First-principles data

amorphous mixed oxide of indium, gallium and zinc in the atomic proportions 3:2:1, In atom (bonded to 5 O and 1 H; to 6 O without the defect; 1.95 Å from the defect) at an O vacancy holding two H (charge 0; as two H on metals; the missing O was bonded to 1 In and 2 Ga; nearest metals Ga at 2.1 Å, In at 2.1 Å, Ga at 2.4 Å, Ga at 3.2 Å and In at 3.7 Å) | HSE06 on r2SCAN geometries (remark: such values missed their lab check, which had only other elements; a learned potential made the glass) | quadrupole coupling C_Q of ¹¹⁵In: 156 MHz
indium zinc oxide (amorphous, 5 In per 1 Zn), In atom (bonded to 6 O at 2.15 to 2.39 Å), defect-free, quenched sample 3 | LAK on r2SCAN geometries (remark: such values missed their lab check, which had only other elements; a learned potential made the glass) | quadrupole coupling C_Q of ¹¹⁵In: 145 MHz